compound  space group  functional  magnetic moment per atom [μB per atom]
V3B4  Immm  DFT-PBE  0.00
Zr5Sb3  P63/mcm  DFT-PBE  0.00
Ba3Zr2Os2O12  P-4m2  DFT-r2SCAN  0.00
Lu2AlSi2  Immm  DFT-PBE  0.00
BaSrSiO4  Cmc21  DFT-r2SCAN  0.00
LaTh2H6  I4/mmm  r2SCAN+rVV10  0.00
Tl4PbO3  R3m  DFT-r2SCAN  0.00
LiBe2P2N5  Cmc21  DFT-r2SCAN  0.00